Crystal  Symmetry  Functional  Shear modulus (Hill average) [GPa]  Young's modulus (Hill average) [GPa]  Poisson's ratio (Hill average)  Longitudinal speed of sound in a polycrystal [km/s]  Transverse speed of sound in a polycrystal [km/s]  Elastic Debye temperature [K]
RuMo$_2$Nb  No. 40  PET-OMAD-S (machine-learned potential)  86.61  231.8  0.338  5.859  2.897  388.1